Crystal; Space group; Case; Method; Remark; Result
Zn on Al's site near the interface of amorphous Al2O3 on amorphous InGaZn4O7; -; 0.9 Å into the amorphous Al2O3 from interface 1, at a site bonded to 4 O, Fermi level at the VBM of amorphous InGaZn4O7, against hcp Zn and fcc Al; r²SCAN; "one site in one model; not checked against measurements"; "defect formation energy in charge state 0 5.84 eV; defect formation energy in charge state -1 5.89 eV"
bare (110) face of tungsten; -; "reaction MoCl5 → MoCl4* + Cl* at a full inhibitor layer of acetic acid (bound by AcOH → C2H3O2* + ½ H2; 7.4 per nm²), less one molecule per cell,, 1.48 nm² cell"; r2SCAN+rVV10; the inhibitors move aside, over an unknown barrier; "net Bader charge of the reacting W atom at the TS 0.19 e; net Bader charge of the reacting Mo atom at the TS 1.75 e; net Bader charge of the reacting Cl atom at the TS -0.63 e"
amorphous SiO2 with 4.1 OH groups/nm²; -; "C atom (in C5H15N2Si; bonded to 3 H and Si) of the adsorbed product of the step O-H* + SiMe2(NMe2)2 → O-SiMe(NMe2)2* + CH4, coverage 0.69 per nm²"; PBEsol ΔSCF on r2SCAN+rVV10 geometries; "its lab check passed, but had no case like this; one small patch, and a learned potential made the glass; the surface is metastable, as it has a lower form; the product may have lower forms"; C 1s XPS binding energy referred to the vacuum level of the surface before adsorption and calibrated to a single measured peak 290.05 eV
InGaZnO4 in the amorphous state; -; "H atom (neighbours Ga at 1.60 Å (which has 3 O), In at 2.19 Å (4 O); nearest O at 2.56 and 2.74 Å) at an O vacancy holding two H (charge 0; as two H on metals; the missing O was bonded to 1 In, 1 Ga and 1 Zn; nearest metals Ga at 1.8 Å, Zn at 2.2 Å, In at 2.3 Å, Zn at 2.8 Å and Ga at 3.6 Å)"; LAK on r2SCAN geometries; "such values missed their lab check, which had only other elements; a learned potential made the glass; includes a lasting rearrangement of the glass"; "²H QCC (C_Q) 0.074 MHz; EFG asymmetry parameter η 0.21"
beta-silicon nitride; -; phosphorus–carbon defect pair (P_Si–C_Si), charge -1, atom: P with 4 N at 1.54 to 1.69 Å, part of the defect; PBEsol ΔSCF on r2SCAN geometries; such values missed their lab check, which had only other elements; P 2p core-level shift with respect to P_Si in the +1 charge state -1.86 eV
iridium (Ir); Fm-3m, no. 225; substitutional Bi (Ir site) at the 1/2⟨110⟩ dislocation of 60° character, Burgers vector 1/2⟨110⟩, line along ⟨110⟩, glide plane (111), one defect per 8.1 Å of line; RPBE on PBEsol geometries; the same calculation in r2SCAN missed its lab check in other metals; Eb to the dislocation, positive if attractive 1.83 eV
diamond cubic silicon; Fd-3m, no. 227; iron interstitial, charge +1, 3 unpaired electrons, no free-carrier scattering; r2SCAN + T-matrix and Boltzmann transport; "this method missed its lab check on dopants that give free carriers; leaves out scattering by the defect's spin or reorientation; rough, as its electronic state depends on the k-points"; "defect concentration giving ΔκL/κL,0 = −10% at 300 K 5.9e+18 cm⁻³; defect concentration giving ΔκL/κL,0 = −50% at 300 K 1.1e+20 cm⁻³"
bare TiN(100) slab; -; "reaction MoO2Cl2 → MoO2Cl* + Cl* at a full inhibitor layer of bis(dimethylamino)dimethylsilane (bound by SiMe2(NMe2)2 → SiC4H12N* + C2H6N*; 1.1 per nm²), less one molecule per cell,, 1.78 nm² cell, gas at 10 Pa"; transition-state theory on rev-vdW-DF2//r2SCAN+rVV10; "not checked against measurements; its electronic state is in doubt; the product can fall back, so it assumes a further step that takes 1 s; with estimated vibrations"; "log10 of the net rate per site in s⁻¹ at 250 °C, ignoring competing reactions -5.3; log10 of the net rate per site in s⁻¹ at 400 °C, ignoring competing reactions -3.9; log10 of the net rate per site in s⁻¹ at 550 °C, ignoring competing reactions -3.0"
aqueous half-reaction [Cu(C3H4N2)2(H2O)4]²⁺ + e⁻ ⇌ [Cu(C3H4N2)2]⁺ + 4 H2O; -; ligand, in any protonation state: pyrazole; PBE0-D3(BJ)/SMD//B3LYP-D4 with no outer waters and a literature proton hydration energy; "the same calculation in ωB97M-V/SMD missed its lab check; the method's mean absolute error on like measurements is 0.38 V"; standard electrode potential vs SHE 0.79 V
monoclinic ZrO2; P21/c; vacancy of O next to a vacancy of Zr, charge -3, spin 1/2, on the O site with 3 Zr at a mean 2.09 Å, about C1 symmetry, nucleus: O with 4 Zr at 2.16 to 2.28 Å, 2.25 Å from the atom with the most spin; PBEsol on HSE06 geometries; -; "a_iso(¹⁷O) -7.78 MHz; b(¹⁷O) in A∥ = a + 2b -1.72 MHz; ∫(ρ↑ − ρ↓) dV over the atom's Voronoi cell 0.014 electrons"
interstitial F in amorphous In-Ga-Zn oxide (In:Ga:Zn = 5:1:3); -; at a site where it rests at charge -1 as a fluoride ion, with F bonded to Zn at 2.00 Å, In at 2.24 Å, In at 2.57 Å, Fermi level at the conduction band minimum, against ½F2; r²SCAN; "a learned potential made the glass; not checked against measurements; one site in one model"; formation energy in charge state -1 -2.52 eV
monoclinic hafnium oxide; P21/c, no. 14; iron dopant on a hafnium site, in its lowest form at each charge; DD-r2SCAN; "the spin is unsure; the supercell may bias an open shell's anisotropy; not checked against measurements"; "lowest eigenvalue of the elastic dipole tensor in charge state 0 (positive for lattice expansion) -11.7 eV; middle principal value of the elastic dipole tensor Pij at q = 0 (positive = expands the crystal) -3.6 eV; largest principal value of the elastic dipole tensor in charge state 0 (positive for lattice expansion) 0.7 eV"